Simulation summary

With PET-OMAD-S (machine-learned potential), we obtain for tetragonal AlAs₂Ga (P4̄m2) a mean atomic volume of 22.8 Å3/atom. With r2SCAN, we obtain for TaW4Mo3 (Cmmm) (+1% uniaxial strain along [010]) a mean atomic volume of 16.2 Å3/atom.